Computed values

intermetallic Nb<sub>2</sub>IrRh (space group P4/mmm)
functional: WC
formation energy: -0.5 eV per atom